DFT results

Compound & Space group & Case & Method & Remark & Electronic DOS in a window of about ±0.4 eV centered on the Fermi energy [states/eV per atom] \\
\hline
Ta5B6 & Cmmm, orthorhombic & substitutional nitrogen on the boron site (site 3 of 3), 8.33% N substitution & r²SCAN & - & 0.262 \\
ordered GeS0.5Se1.5 & - & neutral selenium vacancy (site 3 of 3) in a sheet, 36-atom supercell & PBE+D3(BJ) & - & 0.222 \\
ZrTiPb2 & Pmma & W substituting for Ti, 25% W & DFT-LDA & - & 0.703 \\
tantalum nitride & P-6m2, hexagonal & substitutional hafnium on the tantalum site, -2.4% equibiaxial strain parallel to (0001), Hf doping level 25% & revPBE & - & 0.325 \\
Pd3CaO4 & Pm-3n, cubic & neutral oxygen vacancy, 32-atom supercell & GGA-PBEsol & - & 0.279 \\
hcp Re & P63/mmc & neutral Re interstitial, 36-atom cell & DFT-LDA & doubtful: the cell's symmetry or starting geometry may have kept it from a lower structure & 0.775 \\
WAl5 & P6322 & neutral W vacancy, 48-atom cell & optB88-vdW & - & 0.230 \\
Sn2S3Te & P3m1 & As substituting for S (site 2 of 3), 1 in 12 & r²SCAN+D3(BJ) & - & 0.275 \\